CeNi2Cu3 in P6/mmm was studied in GGA-PBEsol, where its volume equals 13.8 Å³ per atom. Hg3Bi4 in R-3m was studied in r²SCAN+D4, where its volume equals 31.8 Å³ per atom. Within r²SCAN, Mg2Sn3O8 in R-3m is found to have a volume of 12.0 Å³ per atom. Ca26ThC27Se9 in P3m1 was studied in HSE06, where its volume equals 19.0 Å³ per atom. Within r²SCAN, PbMg2O4 in Fd-3m is found to have a volume of 11.9 Å³ per atom. AgGaSi3H2Br2Cl in C2/m was studied in r²SCAN, where its volume equals 21.6 Å³ per atom. PdAg2F in R3m was studied in r²SCAN, where its volume equals 14.8 Å³ per atom. Within r²SCAN+rVV10, CsNi9In2Sn5 in P-6m2 is found to have a volume of 19.2 Å³ per atom. NaLaHf2S6 in C2/m was studied in r²SCAN, where its volume equals 26.2 Å³ per atom. La2Zn3Cl12 in C2/c was studied in r²SCAN+rVV10, where its volume equals 25.1 Å³ per atom. Within r²SCAN, KSiF5 in R3m is found to have a volume of 18.4 Å³ per atom. CdBe3Se4 in I-42m was studied in r²SCAN+rVV10, where its volume equals 19.5 Å³ per atom. Within PBE0, LaNdO3 in Pna21 is found to have a volume of 16.6 Å³ per atom. CaRuSi in P4/nmm was studied in r²SCAN, where its volume equals 20.0 Å³ per atom. Within r²SCAN, SrCaY2Co2Ru2Si4 in P4mm is found to have a volume of 21.0 Å³ per atom. Ag2Au4Ga3Al3O12 in Pc was studied in HSE06, where its volume equals 14.1 Å³ per atom. Ba4Zr27InPb4 in Cmm2 was studied in r²SCAN, where its volume equals 28.3 Å³ per atom. Pt4Cu3 in P63/mmc was studied in r²SCAN, where its volume equals 13.9 Å³ per atom. Within r²SCAN+rVV10, PbWTe3 in Pnma is found to have a volume of 28.0 Å³ per atom. Ta7Rh24Pt9 in P-6m2 (spin-paired calculation) was studied in r²SCAN, where its volume equals 14.6 Å³ per atom. Ta3Co2Sb2 in I4/mmm was studied in r²SCAN, where its volume equals 19.1 Å³ per atom. Within r²SCAN, Ni6B5 in C2/c is found to have a volume of 8.1 Å³ per atom. CaNdAlO4 in Cmmm was studied in r²SCAN, where its volume equals 11.8 Å³ per atom. Within r²SCAN+rVV10, Y5CuTe4 in I4/m is found to have a volume of 28.0 Å³ per atom.